Calculated properties

Task: estimate the PBEsol ΔSCF on r2SCAN+rVV10 geometries result for a Cl atom (bonded to Hf, and to Zn of the surface) of intact adsorbed HfCl4 on wurtzite ZnO(10-10) bearing 11.9 F per nm² after fluorination (coverage 0.75 per nm²) (remark: its lab check passed, but had no case like this; the surface is metastable, as it has a lower form; at best metastable, as a reacted form is lower; a bond of the surface opens).
Answer: Cl 2p3/2 binding energy (referenced to the vacuum level of the adsorbate-free surface, calibrated to one measured line) 205.69 eV

Q: What does rev-vdW-DF2 give for CH2 adsorbed on Ir(111) precovered with hexafluoroacetylacetonate at 1.9 per nm² (1.61 nm² cell, hfac: hexafluoroacetylacetonate) (remark: this method missed its lab check on clean surfaces; an adsorbed state may be short-lived; the clean surface's cell may differ in width)?
A: The ΔE_ads relative to the clean surface (positive = weaker adsorption) is 0.00 eV.

Q: What does HSE06 on r2SCAN geometries give for an O atom (bonded to 4 Zn at 1.84 to 2.21 Å) in amorphous In-Zn-O with In:Zn = 1:5 (defect-free, quenched sample 6) (remark: such values missed their lab check; a learned potential made the glass)?
A: The electric quadrupole coupling constant C_Q of the O-17 nucleus is 3.03 MHz.

Task: estimate the LC-ωPBE-D3(BJ)/SMD//B3LYP-D4 result for the NH3-aided aqueous reaction of water with the SiGe model cluster Si(OH)3-GeH3 that breaks the Si–Ge bond (3 further explicit waters, etchant at 1 mol/L, associative path) (remark: this method missed its lab check; ωB97M-V's barriers for Ge and SiGe are far above those from measured etch rates).
Answer: ΔG‡ at 25 °C (maximum rise in G from the reactants or any prior minimum) 62.3 kJ mol⁻¹ and log10(k_Eyring/s⁻¹) per bond at 25 °C with 1 mol/L etchant 1.9